Rb2NaTlCl6 (Fm-3m)
functional: r²SCAN+rVV10
magnetic moment per atom: 0.00 μB/atom

MgTiN2 (R-3m)
functional: PBE
magnetic moment per atom: 0.00 μB/atom

double perovskite Cs2NaLuBr6
functional: HSE06
computed minimum direct band gap: 5.54 eV
ρ_calc: 4.26 g cm⁻³
energy relative to competing phases: -17 meV per atom
experiment: Cs2NaLuBr6 (Fm-3m): density = 4.3 g/cm³ (Ce-doped)

MgInGaO4 (R3m)
functional: r2SCAN
formation energy per atom: -2.25 eV/atom

ThFe2Si2 (Fmmm)
functional: r2SCAN
formation energy per atom: -0.37 eV/atom

Zr3Ti2Sb3S (P63/mcm)
functional: r2SCAN
magnetic moment per atom: 0.00 μB/atom

Sn3Ir2Te3 (R-3)
functional: r2SCAN
formation energy per atom: -0.41 eV/atom

LaRu2B2 (Fddd), no spin
functional: r2SCAN
elastic shear modulus: 58 GPa
modulus of elasticity: 158 GPa

KAlP2S6 (Fdd2)
functional: r2SCAN
computed band-gap energy: 2.98 eV

chromium(III) tantalate (I41md)
functional: r²SCAN+U
ρ_calc: 7.54 g cm⁻³
energy relative to competing phases: -21 meV per atom

LiAlSeBr2 (C2221)
functional: HSE06
computed minimum direct band gap: 4.88 eV

tricalcium divanadate (C2/m)
functional: r2SCAN
magnetic moment per atom: 0.00 μB/atom